With hybrid DFT (HSE06), we obtain for Zn$_2$NaCsAs$_2$ (P4mm) a volume of 26.7 Å³ per atom. With WC, we obtain for AlB2-type titanium diboride (P6/mmm) a density of states within about 0.4 eV of the Fermi level of 0.142 states/eV per atom. With MACE-MPA-0 (machine-learned potential), we obtain for Pt$_2$Ir$_2$PdV (C2/m) ((1+1) SL) an elastic Debye temperature of 346.6 K. Calculations on AlFe$_3$SiGe (P4/mmm) ((1+1) SL) with DFT (LDA) (remark: doubtful: it includes the strain energy of another functional's geometry) yield an energy of formation of -0.45 eV per atom. Calculations on Fe2PtPdSi2 (P4mm) with PET-OMat-S (machine-learned potential) yield an elastic constant C44 of 38.42 GPa, a Poisson's ratio (Hill average) of 0.383, a longitudinal speed of sound in a polycrystal of 4.986 km/s, a transverse speed of sound in a polycrystal of 2.171 km/s and an elastic Debye temperature of 309.1 K. Calculations on AmI3 (P63/m) with DFT (r2SCAN) yield an energy of formation of -1.50 eV per atom. Calculations on RuHfGe (Pnma) with DFT (r2SCAN) yield a lattice constant a of 6.431 Å, a lattice constant b of 4.137 Å, a lattice constant c of 7.409 Å, a density of 11.87 g/cm³, a mean distance to the nearest neighbour of 2.592 Å and a mean distance from Hf to its 16 nearest neighbours of 3.090 Å. Calculations on V$_4$C$_2$SnGe (P$\bar{6}$m2) ((1+1) SL) with MS2 (remark: doubtful: it includes the strain energy of another functional's geometry) yield an energy of formation of -0.44 eV per atom. Calculations on AgCuAuS$_2$ (Pmmn) ((2+2) SL) with DFT-PBEsol yield a density of 8.148 g/cm³, a mean distance to the nearest neighbour of 2.379 Å, a lattice constant a of 3.335 Å, a lattice constant b of 14.90 Å, a lattice constant c of 7.093 Å and a mean distance from Ag to its 4 nearest neighbours of 2.686 Å. Calculations on Pd$_2$LaSbP (P4/nmm) with r²SCAN+SOC yield a calculated band gap of 0.00 eV. Calculations on Co2V2Se3S3 (P-1) (2 + 2 superlattice) with optPBE-vdW yield a volume of 16.8 Å³ per atom. With MS-PBEl, we obtain for RhNiW (Amm2) ((1+1) SL) (remark: doubtful: it includes the strain energy of another functional's geometry) an energy of formation of -0.14 eV per atom. With rSCAN, we obtain for ZnPt$_2$Ni (P4/mmm) (remark: doubtful: the cells may be in different spin or electronic states, so their differences needn't come from the stated change) a density of states within about 0.4 eV of the Fermi level of 0.894 states/eV per atom. With hybrid DFT (HSE06), we obtain for hexagonal β-CuCNS a hole mass (harmonic mean over directions) of 0.757 m_e. With SG4, we obtain for GaAlAg$_2$Pd$_4$ (Pmmm) ((1+1) SL) (remark: doubtful: it includes the strain energy of another functional's geometry) an energy of formation of -0.53 eV per atom. With DFT-PBEsol, we obtain for Ga$_2$In$_2$P$_2$AsSb (P$\bar{4}$) ((2+2) SL) (remark: doubtful: the gap is so narrow that the bands may be inverted) a mean electron mass of 0.02 electron masses.